Computed values

[SCAN+rVV10] SrGeP2O8 in C2/m: formation enthalpy = -2.66 eV/atom
[PET-OMat-S (machine-learned potential)] Al₂GaAsSb₂ in P3m1, #156: frequency of the lowest Γ-point optical mode (negative values denote imaginary frequencies) = 30.82 cm-1, κ_l,avg (300 K) = 15.00 W/mK, lattice contribution to the thermal conductivity normal to the c axis at 300 K = 17.15 W/mK, c-axis lattice thermal conductivity at 300 K = 10.69 W/mK, direction-averaged lattice contribution to the thermal conductivity at 300 K with every element isotopically pure = 15.20 W/mK
[rVV10] Nb₄S₃Se₅ in P3m1, #156, +1.2% axial strain in the [11̄00] direction (remark: without LO-TO splitting): maximum zone-center phonon frequency (no LO-TO splitting) = 343 cm-1
[M06-SX] FeCu₂SiSe₄ in Fmm2, #42: theoretical electronic band gap = 2.20 eV